[HSE06-D3(BJ)//r²SCAN+rVV10] bare (100)-oriented MgO substrate, etch step SOCl2(g) → Cl (on 1 Mg) + SOCl (on 2 Mg and 1 O) (SOCl2 breaking its S-Cl bond), cell area 1.41 nm² (remark: not checked against measurements; a lower path may exist): energy barrier from the adsorbed reactants to the transition state = 0.75 eV, transition state energy E_TS referenced to the free reactants = -0.15 eV, reverse barrier height = 1.59 eV, effective activation energy E_a,eff (greatest rise from any state to any later state) = 0.75 eV
[ωB97X-D3(BJ)] gaseous Hf(NMe2)2(OH)2⁺, doublet, cation of: bis(dimethylamido)dihydroxohafnium: max Hirshfeld ρ_spin (one NMe2 ligand) = 0.83, Hirshfeld spin density on each hydroxide ligand = 0.00
[optB88-vdW//r²SCAN+rVV10] amorphous Al2O3 with 7.2 OH per nm², reaction O-H* + Mo(PhEt)2 → O-Mo(PhEt)(PhEt·H)* (Mo(PhEt)2 = bis(ethylbenzene)molybdenum) at a full inhibitor layer of acetic acid (bound by AcOH + OH* → C2H3O2* + H2O; 5.4 per nm²), 1.11 nm² cell (remark: not checked against measurements; a spectator ligand has slipped on or left its metal; one patch of a glass that a learned potential made; the reference layer relaxed to a lower form; the slab has a lower form): reaction energy from the separated reactants to the adsorbed products = 1.98 eV
[LAK + Boltzmann transport with a constant mean free path] HfIr3B4 (P63/m), r2SCAN structure (remark: the same calculation in r2SCAN missed its lab check; so anisotropic that a polycrystal's value can lie far from the mean): ordinary R_H at 295 K (H ∥ a, low-field limit, negative if electron-like) = -6.75 ×10⁻¹⁰ m³/C, low-field ordinary R_H (295 K, H ∥ c) = 0.110 ×10⁻¹⁰ m³/C, directionally averaged low-field Hall coefficient R_0 at T = 295 K = -4.46 ×10⁻¹⁰ m³/C
[r²SCAN+rVV10 on rescaled PBEsol geometries] Al3Sc, (112) surface, L12 structure, unreconstructed, vicinal to (111), lowest-energy edge termination in PBEsol at midway chemical potentials, whose least coordinated atom is Sc with 7 neighbours, with 0.33 more Sc atoms per period than the crystal and its terraces would have (remark: not checked against measurements): work function = 4.0 eV
[r²SCAN+rVV10] free-standing (001) slab of monoclinic (P21/c) HfO2 with 6 cation layers, pristine surfaces, ε_biaxial = +3% (remark: not checked against measurements): γ_surf (mean of both faces, relative to the equally strained crystal) = 2.0 J/m^2, E − E_bulk(monoclinic P21/c, unstrained) = 680.4 meV per cation, relative energy of the identically strained bulk counterpart (unstrained monoclinic P21/c bulk taken as zero) = 83.9 meV per cation, absolute vacuum-level difference between the two surfaces = 0.00 eV
[hybrid DFT (HSE06)] H_i in a-Ga-Zn-O (Ga:Zn = 1:5), N = 150 atoms, sample 7 (remark: a learned potential made the glass; not checked against measurements; the RPA puts such levels lower in energy): conduction band minimum minus the (+1/-1) transition level from the lowest formation energy over sites in each charge state (only the hydride included for -1) = -0.64 eV, E_c − E(+1/-1), lowest-energy site for each charge state = -0.46 eV
[r²SCAN+rVV10] organosilicate glass (SiCOH) with CH2 as a quarter of its bridges (modelled as Si32C16O48H32), one Cl2 molecule, at one cell's bottleneck, in a ring of 8 Si, 1 C and 7 O atoms, centred 1.9 Å from the nearest atom of the undisturbed glass, closest contact Cl to H 2.37 Å, at the transition state (remark: the glass is a bond-switching model; for the intact gas, which may also react with the glass; one of the path's saddles is unconfirmed, so the barrier may be too low): highest harmonic eigenfrequency of the guest with the glass immobilised = 560 cm-1, 2nd highest harmonic vibrational wavenumber of the guest in the rigid glass = 270 cm-1, rigid-host harmonic frequency ω of guest mode 3 (in descending order of frequency) = 250 cm-1, rigid-host harmonic frequency ω of guest mode 4 (in descending order of frequency) = 170 cm-1, rigid-host harmonic frequency ω of guest mode 5 (in descending order of frequency) = 150 cm-1
[PBE0-D3(BJ)/SMD//B3LYP-D4] the aqueous cleavage of the Hf-O bond of Hf(OH)3-OZr(OH)3 (a cluster model of doped or mixed HfO2) by water, 3 further explicit waters, in pure water, hydrolysis (remark: this method missed its lab check; the metal has fewer neighbors than in many solids, so may react far more easily than its film; the metal may hold too few waters; ωB97M-V's barriers on metals are below measured ones; forms with a further bridge, which can be much lower, were left out): activation free energy at 25 °C (largest rise from the reactants or any earlier minimum) = 49.1 kJ/mol, log10 k (Eyring, per bond, k in s⁻¹, 25 °C, pure water) = 4.2
[DFT (r2SCAN)] α-quartz SiO2 (No. 154), (C_Si–P_Si) defect complex, charge +1, C1 symmetry, atom: the defect's C, with 3 O as neighbours: highest single-atom vibrational wavenumber with all other atoms frozen = 1317 cm-1, Einstein-oscillator wavenumber ν̃_E for one atom vibrating along its second-stiffest axis in an otherwise rigid lattice = 1282 cm-1, lowest vibrational wavenumber from the single-atom partial Hessian (all other atoms frozen) = 628 cm-1
[optB88-vdW//rev-vdW-DF2] ZrSi2(110) surface (No. 63), outer planes as cut: Si/Si/Zr/Zr at depths of 0.0/0.7/1.2/2.0 Å, axes: 3.7 × 14.8 × 3.7 Å (remark: not checked against measurements): γ_surf = 2.2 J/m^2
[PBEsol on rescaled r²SCAN geometries] CoSi (No. 198), O_i, ground-state configuration, O adjacent to 2 Si and 2 Co, for H2O reacting to give dissolved O and free H2 (remark: not checked against measurements): dissolution energy neglecting zero-point vibrations = 3.81 eV, solution energy including r2SCAN zero-point energy = 3.63 eV
[rev-vdW-DF2//r²SCAN+rVV10] Si(111), each top Si atom capped by one H, after adsorption of 10.4 H nm⁻², removal of one surface atom as SiH4(g), 1.15 nm² supercell (remark: not checked against measurements; a rebuilt layer, which a real surface needn't reach; an upper bound): E_removal (easiest site found, any ligands from the surface) = 3.70 eV
[RPBE//rev-vdW-DF2] reaction Hacac* → acac* + H* on Si-terminated MnP-type RhSi(011) (axes b < a < c), Hacac: acetylacetone (enol), acac: acetylacetonate (remark: not checked against measurements): ΔE of reaction with adsorbates at infinite separation = -0.15 eV
[rev-vdW-DF2] subsurface interstitial O under the Ru/Si-terminated CsCl-type RuSi(110) surface, most favorable subsurface site in the 2.15–4.3 Å depth range for the most weakly adsorbed atom at a coverage of 5.5 O atoms per nm² (4 per supercell), the rest left on the surface (remark: the layer reconstructs the surface, and other reconstructions may be lower): maximum host displacement Δr_max due to all O atoms in the cell = 0.85 angstrom, substrate deformation energy per supercell caused by all its O atoms = 3.71 eV
[optB88-vdW//rev-vdW-DF2] CH2NC* → CH2* + CN* on W(110) (remark: not checked against measurements): ΔE of reaction with adsorbates at infinite separation = -1.37 eV
[rev-vdW-DF2] single Au adatom on a freestanding 1T-HfS2 monolayer (remark: depends on the cell's size; not checked against measurements): binding energy of the free neutral atom to the sheet (positive if bound) = 1.27 eV
[rev-vdW-DF2] HCOOH/TiN(100) adsorption system with a bare substrate, coverage 0.86 per nm², reacted: split into CHO2 (on Ti) and H (on N), 1 O-H bond opened (remark: the same calculation in r2SCAN+rVV10 missed its lab check; other products may be lower): reactive adsorption energy from the gas (negative if exothermic) = -1.59 eV
[r²SCAN+rVV10] bare Ru(0001), (cyclopentadienyl)tris(dimethylamido)hafnium adsorbed on a full inhibitor layer of bis(dimethylamino)dimethylsilane (bound by SiMe2(NMe2)2 → SiC6H17N2* + ½ H2; 1.9 per nm²), 1.57 nm² cell (remark: not checked against measurements): energy change on adsorption of the intact molecule (negative if bound) = -0.80 eV
[r²SCAN with semicore states] a-InGaZnO4, O atom (bonded to 2 In and 1 Zn at 1.87 to 2.05 Å), pristine, quenched model 5 (remark: such values missed their lab check; a learned potential made the glass): ¹⁷O quadrupolar coupling constant C_Q = 4.87 MHz
[CCSD(T)//ωB97X-D3(BJ)] the gas-phase dissociative ionization e⁻ + TaF2(NH2) → TaF(NH2)⁺ + F + 2 e⁻ (remark: not checked against measurements; a ground state's spin is unsure): thermochemical threshold at 0 K = 13.89 eV
[rev-vdW-DF2 with spin-orbit coupling] 4-layer MoSe2 slab with the stacking sequence AbA/BcB/CaC/BcB, site letters run upward through the stack, cations lowercase and anions uppercase (remark: not checked against measurements): calculated energy gap = 0.9 eV
[DFT (r2SCAN)] Ga vacancy with added H near the interface of amorphous SiO2 on amorphous InGaZnO4 (model 2), a-InGaZnO4 side of interface 1, d = 2.4 Å (remark: one site in one model; includes a wider rearrangement of the stack; the defect moves or rebonds away from this site; not checked against measurements): energy of reaction for passivation, atoms referenced to H2 molecules, Fermi energy at midgap of a-InGaZnO4 (negative = exothermic) = -1.95 eV
[PBE0-D3(BJ)] gas-phase reaction Ga(EtCp) → Ga + EtCp: d_min(Ga-C) to the leaving ligand in the reactant = 2.406 angstrom, longest Ga-C(leaving ligand) distance in the reactant geometry = 2.426 angstrom, total Wiberg-Mayer bond index to the leaving ligand = 1.29, Bader charge of the leaving ligand in the reactant = -0.49 e, ΔE_elec for dissociation into unrelaxed fragments = 369 kJ/mol